When a neutral sulfur self-interstitial in trigonal BaZnS2O8 [P-3] (36-atom cell, from the pure elements) is calculated with HSE, the formation energy E_f is 3.4 eV.
We ran PET-MAD-S 1.6 (machine-learned potential) on an aluminum dopant on a gallium site in monoclinic In2GaP3 [P2_1] (1 in 4) and found that its substitution energy E_sub is -0.5 eV.
When a neutral gallium self-interstitial in orthorhombic La5Pd2Ga [Fmmm] (32-atom cell, from the pure elements) is calculated with r²SCAN, the formation energy E_f is -0.3 eV.
When a neutral phosphorus vacancy (site 1 of 4) in orthorhombic In6GaP7 [Imm2] (28-atom cell) is calculated with r²SCAN, the mean outward NN displacement Δr around the defect is -0.259 angstrom and the maximum host-atom displacement is 0.415 angstrom.
We ran r²SCAN on a tetragonal Pd4NiIn5(110) slab [P4/mmm] (4.5 Å film) and found that its average nearest-neighbor distance ⟨d_NN⟩ is 2.746 angstrom, its slab thickness between the outermost nuclei is 2.598 angstrom and its min. internuclear distance is 2.682 angstrom.
When a carbon dopant on a boron site in orthorhombic MoAlB4 [Immm] (1 in 16) is calculated with r²SCAN+SOC (remark: doubtful: it includes the strain energy of another functional's geometry), the substitution energy E_sub is 1.6 eV.
We ran r²SCAN+SOC on a neutral sulfur vacancy (site 1 of 2) in monoclinic La6As2SeS3 [C2/m] (36-atom cell, from the pure elements) (remark: doubtful: it includes the strain energy of another functional's geometry) and found that its formation energy E_f is 5.4 eV.
We ran optPBE-vdW on a monoclinic BiTeS(110) slab [C2/m] (16.4 Å film) and found that its work function Φ is 4.7 eV.
When a hexagonal CaLaRh4In2(11-20) slab [P-6m2] (11.3 Å film) is calculated with r²SCAN+SOC, the density of states within about 0.2 eV of the Fermi energy is 0.682 states/eV per atom.
We ran vdW-DF3-opt1 on a hexagonal Y3PtAu2In3(10-10) slab [P-62m] (13.3 Å film) (remark: doubtful) and found that its density of states within about 0.2 eV of the Fermi energy is 0.760 states/eV per atom.
When an antimony dopant on a tin site (site 2 of 3) in orthorhombic ordered Sn0.6Ge0.4 [F222] (1 in 18) is calculated with LDA (remark: doubtful: it includes the strain energy of another functional's geometry), the substitution energy E_sub is 0.5 eV.
We ran HSE on a neutral tellurium vacancy (site 4 of 5) in trigonal Pt5SSe4Te5 [P3m1] (45-atom cell, from the pure elements) (remark: doubtful: it includes the strain energy of another functional's geometry) and found that its formation energy E_f is 1.1 eV.